DFT results

1. single Ir atom on freestanding 1T-PtS2 monolayer with two S vacancies at nearest sites on opposite faces: r2SCAN+rVV10 (remark: this method missed its lab check; the empty opening is metastable) energy at the penetration transition state, referenced to the free atom -4.03 eV, energy relative to bulk Ir at the transition state for passing through 3.56 eV, energy at the top of the pass-through path measured from the adatom state on the pristine monolayer -0.47 eV
2. gaseous Hf(O)H, name: hydridooxohafnium: ωB97X-D3(BJ) Hf–O distance 1.735 angstrom, Hf–H distance 1.864 angstrom, ∠H–Hf–O 107 °
3. Ti-substituted ZrO2 (monoclinic, P21/c) with a Ti cation fraction of 6.25%, on a (111) polar-phase template at 0% epitaxial strain, in its own energetically favored orientation, one Zr30Ti2O64 quasirandom configuration: LDA (remark: not checked against measurements; the monoclinic phase is strongly distorted) shortest axis of the pseudocubic unit cell 5.026 angstrom, intermediate pseudocubic lattice parameter 5.130 angstrom, longest pseudocubic lattice parameter 5.332 angstrom
4. amorphous HfO2 surface bearing 6.7 OH groups per nm², reaction O-H* + HfCp2Cl2 → O-Hf(C5H5)Cl2* + CpH (HfCp2Cl2 = dichlorobis(cyclopentadienyl)hafnium) at a full inhibitor layer of bis(dimethylamino)dimethylsilane (bound by SiMe2(NMe2)2 + H* → SiC4H12N* + C2H7N; 1.7 per nm²), less one molecule per cell,, 1.19 nm² supercell, gas pressure 10 Pa: transition-state theory on r2SCAN+rVV10 (remark: not checked against measurements; from a constrained structure, not a true saddle; one patch of a glass that a learned potential made; with estimated vibrations) log10(r_net / s⁻¹) per site at 150 °C, competing reactions neglected -14.9, log10(r_net / s⁻¹) per site at 250 °C, competing reactions neglected -11.8, log10(r_net / s⁻¹) per site at 350 °C, competing reactions neglected -10.2
5. alpha-quartz SiO2 (P3221), interstitial F next to interstitial H, in its lowest form at each charge: DD-r2SCAN (remark: the pair may not be bound; not checked against measurements) ε(2-/0) − Ev 8.35 eV, d(ET − EV)/dp, 0/-2 level -18 meV/GPa, pressure coefficient of the (0/-2) transition level relative to the conduction band, as depth below the CBM 147 meV/GPa
6. a-InGaZnO (In:Ga:Zn = 4:2:3), O atom (bonded to 1 In, 1 Ga and 1 Zn at 1.84 to 2.09 Å), defect-free, melt-quenched sample 2: LAK on r2SCAN geometries (remark: such values missed their lab check; a learned potential made the glass) ¹⁷O quadrupolar coupling constant C_Q 5.07 MHz
7. gas-phase reaction ZrF4(OH2) → ZrF4 + H2O: ωB97M-V//PBE0-D3(BJ) (remark: not checked against measurements) bond dissociation energy at 298 K (as an enthalpy) 69.4 kJ/mol, reaction Gibbs free energy at 298 K and 1 bar 35 kJ/mol, reaction Gibbs free energy at 500 K and 1 bar 11 kJ/mol, reaction Gibbs free energy at 700 K and 1 bar -13 kJ/mol
8. Al-terminated θ-CuAl2(100) under a thin melt-quenched Al2O3 layer, layer of 52 atoms per nm², mean of 2 samples, cut with its top layer 1.09 Å above the next (Al) layer, 115 Å² surface cell: LAK + Boltzmann transport (remark: the same calculation in r2SCAN missed its lab check on pure metals; a learned potential made the layer; the bare face reconstructs in this cell) 1 − p, with p the Fuchs specularity parameter (0 for specular reflection) 0.727, one surface's contribution to (ρ − ρ0)d in a thick film, averaged over all current directions 10.81 μΩ cm nm, thickness-normalized surface resistivity contribution, Δρ·t per surface, thick film, [001] current direction 9.42 μΩ cm nm, thickness-normalized surface resistivity contribution, Δρ·t per surface, thick film, [010] current direction 12.20 μΩ cm nm
9. As-doped oxide etching by HF(aq) (cluster SiF3-OAs(OH)2, Si-O bond broken), microsolvated by 3 extra waters, 1 mol/L etchant, associative route: ωB97M-V/SMD//B3LYP-D4 (remark: this method missed its lab check) overall free-energy barrier ΔG‡ (25 °C, largest climb from the reactants or any earlier minimum) 43.1 kJ/mol, log10 of the Eyring rate constant per bond (s⁻¹) at 25 °C and 1 M etchant 5.2, log10 of the bimolecular Eyring rate constant per bond (L mol⁻¹ s⁻¹, 25 °C, dilute limit) 5.2
10. gaseous La(NH2)3⁺, doublet, cation of: triamidolanthanum: ωB97X-D3(BJ) ZPE correction 1.962 eV
11. substitutional P (on Ti) at the (113) twin interface in Strukturbericht C54 TiSi2, 1.4 solute atoms per nm², with a the shortest axis and c the longest: RPBE (remark: not checked against measurements) segregation energy from the same sort of site in bulk TiSi2 (negative if bound) at the most stable site -2.15 eV
12. a-InGaZnO (In:Ga:Zn = 2:3:1), Ga atom (bonded to 4 O at 1.83 to 1.96 Å), defect-free, melt-quenched sample 2: HSE06 on r2SCAN geometries (remark: such values missed their lab check; a learned potential made the glass) C_Q(⁷¹Ga) 29.1 MHz
13. the reaction Al(N(CH3)2)3Cl* → Al(N(CH3)2)2Cl* + N(CH3)2* on Al-terminated RuAl(100): RPBE//rev-vdW-DF2 (remark: this method puts whole depositions too far uphill) reaction energy with each species adsorbed separately -0.41 eV
14. H2 adsorbed on Si-terminated CoSi2(111) precovered with 2.0 Co(Cp) per nm², simulation cell of 1.49 nm² in the surface plane: RPBE//rev-vdW-DF2 (remark: the same calculation in rev-vdW-DF2 missed its lab check on clean surfaces; the clean surface's cell may differ in width) adsorption energy relative to that on the clean surface (positive = destabilized) 0.00 eV
15. amorphous InZnO_x (In/Zn = 2/1), Zn atom (bonded to 4 O; 3.41 Å from the defect) at interstitial H (charge -1; as H on metal; nearest metals In at 1.8 Å, In at 1.9 Å, Zn at 2.9 Å, In at 3.0 Å and Zn at 3.4 Å): LAK on r2SCAN geometries (remark: such values missed their lab check; a learned potential made the glass; usually not the lowest form at this charge) C_Q (e²qQ/h) of ⁶⁷Zn 17.5 MHz
16. a-HfO2/a-InGaZnO4 interface with a nearby oxygen vacancy, z = 0.9 Å into a-InGaZnO4 (z = 0 at interface 2), bonding neighbors: 2 Ga, 1 Hf, EF = 0 at the a-InGaZnO4 VBM, O2 molecules as chemical potential reference: HISS (remark: one site in one model; a nearby site is lower; a lower state of another sort isn't counted; a lower structure may be missing; not checked against measurements) formation energy of the defect with charge q = +2 -3.46 eV